DFT results

compound  symmetry  case  method  remark  result
La2 O4  C2/m, #12  N_O, atomic position 4i: 0.43, 0, 0.57  hybrid DFT (HSE06)  -  (0/+1) defect level above the top of the valence band 2.02 eV; (0/+1) defect level below the bottom of the conduction band 3.26 eV; (−1/0) defect level above the top of the valence band 2.84 eV; (−1/0) defect level below the bottom of the conduction band 2.44 eV
AgZnPS4  Pna21  (010) surface, ending in ZnS over S, from the bulk band edges  hybrid DFT (HSE06)  -  IP 6.82 eV
α-quartz silica  P3221, #154  Hf_Si  DFT (r2SCAN)  at or just beyond a band edge in HSE06  (−1/0) defect level above the top of the valence band 6.81 eV
BaZnO2  P3121  (0001) surface, ending in half a plane of Ba over O, from the bulk band edges  hybrid DFT (HSE06)  -  electron affinity χ 1.08 eV
Ba2Si3O8 (dibarium trisilicate)  P21/c, #14  (001) face, O-terminated, with Ba, 2 O, BaSi, O, 2 O, Si, 2 O, Si, Si, 2 O, Si, 2 O, O, BaSi and O beneath, from the bulk band edges  DFT (r2SCAN)  -  electron affinity χ 0.44 eV
Ga3 La1 O7 Sr1  Cmm2, #35  Si_Ga, Wyckoff position 4d (0.14, 0, 0.48), growth conditions most favorable for the defect  r2SCAN with HSE06 band edges  further charges may be stable  ΔHf (EF = E_VBM + Eg/2) -0.95 eV
Mg2HgCdSe4  I-42m  Mg vacancy  r2SCAN+rVV10 with HSE06 band edges  further charges may be stable  0–0 transition energy for electron capture starting from charge state -1 0.83 eV; Franck–Condon shift for electron capture at charge -1 0.58 eV; mean phonon energy ħω for electron capture at q = -1 17 meV; Huang–Rhys factor S (lower bound, electron capture, q = -1) 33.1; classical energy barrier to non-radiative electron capture by the defect in charge state -1 0.03 eV
Ca1 Fe1 Ir1 Si2  I-4m2, #119  neutral V_Ca, Ca-rich regime  DFT (r2SCAN)  -  E_form 3.51 eV
fergusonite cerium niobate  -  (11-1) face, O-terminated, with Ce beneath, from the bulk band edges  r2SCAN+U  -  electron affinity χ 1.49 eV
TiNb3N4  Pm-3m  (111) surface, ending in TiNb3 over 4 N and, on the other side, ending in 4 N over TiNb3  DFT (r2SCAN)  -  mean specific surface energy 2.52 J m⁻²; mean surface stress (fxx + fyy)/2 (tension positive) 0.6 N/m
K1 Sb1  P21/c, #14  O_Sb, on the 4e position, fractional coordinates 0.32, 0.6, 0.29  r2SCAN+rVV10 with HSE06 band edges  -  (0/+1) defect level above the top of the valence band 0.35 eV; (0/+1) defect level below the bottom of the conduction band 0.88 eV; (−1/0) defect level above the top of the valence band 0.57 eV; (−1/0) defect level below the bottom of the conduction band 0.66 eV
In1 Se3 Si1  C2/m, #12  (20-1) face, Se-terminated, with Se and In beneath  r2SCAN+rVV10  -  isotropic surface stress f (tensile positive) -0.1 N/m
KBaPO4  Pnma  (100) surface, ending in Ba over O, from the bulk band edges  DFT (r2SCAN)  -  IP 4.24 eV
baddeleyite-type hafnia  -  (S_O–Sn_Hf) defect complex  hybrid DFT (HSE06)  a level of S_O–Sn_Hf may be missing  metastable (+1/+2) defect level above the top of the valence band 2.39 eV; metastable (+1/+2) defect level below the bottom of the conduction band 3.30 eV; metastable (0/+1) defect level above the top of the valence band 1.20 eV; metastable (0/+1) defect level below the bottom of the conduction band 4.49 eV; metastable (−1/0) defect level above the top of the valence band 4.91 eV; metastable (−1/0) defect level below the bottom of the conduction band 0.78 eV
beta-Ga2O3  C2/m  Ge on Ga's site next to Sn on Ga's site  hybrid DFT (HSE06)  -  magnetic moment (q = +2) 0 μB
hexagonal Li3P  P63/mmc  V on Li's site, site 4f at 1/3 2/3 0.58, in the growth that favours it most  r2SCAN with HSE06 band edges  -  formation energy (charge +4, Fermi level at VBM) 1.00 eV; formation energy (charge +3, Fermi level at VBM) 0.38 eV; formation energy (charge +2, Fermi level at VBM) 0.05 eV; formation energy (charge +1, Fermi level at VBM) 0.43 eV; formation energy (charge 0, Fermi level at VBM) 1.73 eV; formation energy (charge -1, Fermi level at VBM) 3.46 eV
ScxIn1−xNbO4 (x = 0.65)  P2/c, #13  chemically disordered alloy  DFT (r2SCAN)  -  formation energy from the elements -3.06 eV per atom
Pd2OCl2 (palladium(II) oxychloride)  I41/amd, #141  (101) face, Cl-terminated, with O beneath, from the bulk band edges  hybrid DFT (HSE06)  -  electron affinity χ 4.49 eV
Cu2 Si1 Te3  Cc, #9  Te_Si  r2SCAN+rVV10 with HSE06 band edges  further charges may be stable  (−1/0) defect level above the top of the valence band 0.52 eV; (−1/0) defect level below the bottom of the conduction band 0.35 eV
SrHg3  P63/mmc  (0001) surface, ending in SrHg3 over SrHg3  DFT (r2SCAN)  -  surface energy 0.50 J m⁻²
As4 Ge1 Na8  Fd-3m, #227  As_i  hybrid DFT (HSE06)  -  (0/+1) defect level above the top of the valence band 0.68 eV; (0/+1) defect level below the bottom of the conduction band 0.02 eV
Cu2 Fe3 O8 Se2 Sr4  I4/mmm, #139  (001) face, terminated by half a plane of Cu, with Se beneath  DFT (r2SCAN)  -  outward relaxation of surface Cu atoms relative to the slab center -0.73 Å
Al1 Ba3 F1 O4  Pnma, #62  (100) face, terminated by O (out of OF), with F (out of OF), 2 Ba, Al, 2 O, Ba, O, O, Ba, 2 O, Al, 2 Ba, OF, OF and 2 Ba beneath  DFT (r2SCAN)  -  calculated surface electronic gap 2.98 eV
Ba2MgBi2  Cmc21  Te on Bi's site, site 4a at 0 0.44 0.79  hybrid DFT (HSE06)  further charges may be stable  (0/+1) defect level above the top of the valence band 0.95 eV; (0/+1) defect level below the bottom of the conduction band 0.00 eV
h-BN  P63/mmc  Al on B's site next to N on B's site  hybrid DFT (HSE06)  -  (+1/+2) defect level above the top of the valence band 0.64 eV; (+1/+2) defect level below the bottom of the conduction band 4.91 eV; (0/+1) defect level above the top of the valence band 2.26 eV; (0/+1) defect level below the bottom of the conduction band 3.29 eV
Rh2CrSn  I4/mmm  (101) surface, ending in Cr over Rh  DFT (r2SCAN)  -  E_vac − EF 3.72 eV
LaLuO3 (lanthanum lutetium oxide)  Pnma, #62  neutral V_Lu, Lu-rich regime  DFT (r2SCAN)  -  defect formation energy without geometry optimisation 15.33 eV; ΔM_tot 1 μB
Bi2(SeO3)3 (bismuth selenite)  P21/c, #14  N_O, lattice site 4e (0.49, 0.03, 0.3), growth environment where the defect forms most readily  r2SCAN with HSE06 band edges  -  ΔHf (EF = E_VBM + Eg/2) 3.15 eV
ordered inverse spinel magnesium gallate  P4122, #91  Li_Mg  r2SCAN with HSE06 band edges  -  number of unpaired electrons in the +1 charge state 0.00; number of unpaired electrons in the 0 charge state 1; number of unpaired electrons in the -1 charge state 0.00
olivine-type Ca2GeS4  -  (010) face, terminated by half a plane of Ca, with S beneath, from the bulk band edges  r2SCAN+rVV10  -  electron affinity χ 2.54 eV
As4 Ba2 Sr1  Fdd2, #43  (101) face, terminated by 2 As, with Sr beneath, from the bulk band edges  hybrid DFT (HSE06)  -  IP 4.15 eV
Hf13 S24  P-1, #2  (110) face, Hf-terminated, with 12 S beneath  DFT (r2SCAN)  -  E_vac − EF 4.11 eV